First-principles data

- substitutional titanium (Ti_Ga) with additional hydrogen near the a-HfO2/a-InGa3Zn2O8 heterointerface, z = 3.0 Å into amorphous InGa3Zn2O8, with z = 0 at interface 1: HSE06 hybrid DFT (remark: one site in one model; shallow levels aren't counted; includes a wider rearrangement of the stack) stable charge across the gap of amorphous InGa3Zn2O8 2 e
- interstitial H near the a-Al2O3/a-InGa3Zn2O8 interface, distance to interface 2 = 1.5 Å, in a-InGa3Zn2O8, CN(O) = 1 at q = +1, CN(Al) = 1 and CN(Zn) = 1 at q = -1: HISS (remark: one site in one model; shallow levels aren't counted) stable charge across the gap of amorphous InGa3Zn2O8 1 e